Calculated properties

orthorhombic Gd2O5Ti (Pnma) was studied in DFT-HSE06, where its computed energy gap equals 5.15 eV.
monoclinic FeGaMn2N(201) surface (C2/m) was studied in DFT-r2SCAN, where its surface energy per unit area equals 1.54 J m-2.
orthorhombic Ca3LaMn2O8 (Amm2) was studied in DFT-r2SCAN, where its volume equals 12.2 A^3/atom.
Within DFT-PBEsol, orthorhombic AsNiTa (Pnma) is found to have a formation energy per atom of -0.49 eV/atom.
Within DFT-HSE06, tetragonal Se2Si (I-42d) is found to have a computed energy gap of 3.28 eV. In experiments on Se2Si (phase not stated), the band gap is 2.4 eV.
Within DFT-r2SCAN, tetragonal CuIrZr4 (I422) is found to have a shear modulus μ of 28 GPa and a Young modulus of 79 GPa.
Within HSEsol, triclinic NaP8S32Sn8Tl7 (P1) is found to have a volume of 24.4 A^3/atom.
Within DFT (LDA), the (10-12) surface of Sc2MgN (P63/mmc) is found to have an E_vac − EF of 3.28 eV.
The (11-20) surface of Mg12Cd4Te15S (R3m) was studied in DFT-r2SCAN, where its surface energy per unit area equals 0.59 J m-2.
Mg2HgSe3 (Cmc21) was studied in DFT-r2SCAN, where its volume equals 27.3 A^3/atom.
Within DFT-PBEsol, Y2Ir2Ga (Immm) is found to have a magnetic moment of 0.00 μB per atom.
monoclinic Ag3Pd4 (C2/m) (slab: large) was studied in DFT-r2SCAN (remark: +1.11 eV and +0.70 eV on other faces), where its r²SCAN adsorption energy difference ΔE_H* − ΔE_S* equals 0.95 eV.
orthorhombic HfS4Sr2 (Pbca) was studied in DFT-HSE06, where its computed Eg^dir equals 2.43 eV and its computed Eg (with SOC) equals 2.39 eV.
Within derived from r2SCAN, and from the RPA on the lowest face (on RPBE's orbitals, with r2SCAN's relaxation), orthorhombic Be2N3P (Cmc2_1) is found to have a RPA Griffith toughness of 1.266 MPa √m.
hexagonal AlMgPd(11-24) surface (P6_3/mmc) was studied in DFT-r2SCAN (remark: perhaps lowered by a distortion), where its surface energy per unit area equals 1.09 J m-2.
rhombohedral Ba2O6SrU (R-3) was studied in DFT-HSE06 (remark: or more), where its minimum eigenvalue of the electron effective mass tensor at the HSE06 level equals 50 mₑ and its maximum eigenvalue of the electron effective mass tensor at the HSE06 level equals 50 mₑ.
Within r2SCAN+rVV10, orthorhombic IrNi2 (Cmcm) (remark: the magnetic order is undecided) is found to have a magnetic moment of 0.61 μB per atom.
Sc3BeSi3 (Imm2) was studied in DFT-r2SCAN, where its magnetic moment equals 0.00 μB per atom.
Within r2SCAN+rVV10, hexagonal Bi3Sc4Te(21-30) surface (P6_3/mmc) is found to have an E_vac − EF of 3.92 eV.
triclinic O48Pb15RuZr16(111) surface (P1) was studied in DFT-r2SCAN (remark: perhaps lowered by a distortion), where its surface energy per unit area equals 0.84 J m-2.
Within r2SCANh, monoclinic Ba3Cl2Ge (C2/m) is found to have a computed energy gap of 0.61 eV.
rhombohedral ScSe2Zr (R-3m) (spin-unpolarized) was studied in DFT-r2SCAN, where its volume equals 20.4 A^3/atom.
orthorhombic La2MgO4 (Cmce) (ion: Cu, by: interstitial, directions: 1) was studied in r2SCAN (on a learned potential's structures, which DFT didn't relax again where its forces were small, with any size correction from that potential's own relaxations), where its copper interstitial migration energy along the most favorable pathway equals 0.249 eV.
Within RPBE, the (0001) surface of ScMn6Sn6 (P6/mmm) is found to have a hydrogen adsorption energy calculated with the RPBE functional of -0.55 eV, a nitrogen adsorption energy calculated with the RPBE functional of -0.58 eV and a RPBE adsorption energy of H relative to that of N of 0.025 eV.